First-principles data

Task: estimate the HSE06+D3 result for C<sub>4</sub>H<sub>9</sub>PO<sub>4</sub>Te [Pc].
Answer: avg. NN distance at the Te site (2 neighbors) 2.131 Å

Task: estimate the HSE06+D3 result for C<sub>5</sub>H<sub>10</sub>N<sub>2</sub>Te<sub>2</sub> [C2/c].
Answer: avg. NN distance at the Te site (2 neighbors) 2.220 Å

Q: What does r2SCAN+D3(BJ) give for Te [C2/c]?
A: The avg. NN distance at the Te site (2 neighbors) is 2.766 Å.

Q: What does rVV10 give for C<sub>6</sub>N<sub>6</sub>Te<sub>3</sub> [P2<sub>1</sub>/m]?
A: The avg. NN distance at the Te site (2 neighbors) is 2.151 Å.

Task: estimate the r2SCAN result for Sr2NiPdTe4 [C2/m].
Answer: avg. NN distance at the Te site (2 neighbors) 2.602 Å

Q: What does r2SCAN give for Ba2Ag2Te2Se [C2/m]?
A: The avg. NN distance at the Te site (2 neighbors) is 2.767 Å.